In4NP2As in Cm, (010) surface, 10.1 Å film / GGA-PBEsol / calculated lowest direct band-gap energy E_dir 0.587 eV
NaAlF4 in Cmcm, (110) surface, 10.6 Å film / HSEsol / calculated lowest direct band-gap energy E_dir 8.378 eV
2H-SnS2 in P-3m1, sheet, 2 layers / PBEsol+D3(BJ) / calculated lowest direct band-gap energy E_dir 1.734 eV; vs experimental value: bulk SnS2 (CdI2 type (C6), P-3m1): smallest direct gap 2.88 eV (direct transition, optical absorption)
SiSe in Cmc21, sheet, 1 layer / HISS / calculated lowest direct band-gap energy E_dir 1.570 eV / hole conductivity effective mass (directional harmonic mean) 0.879 m0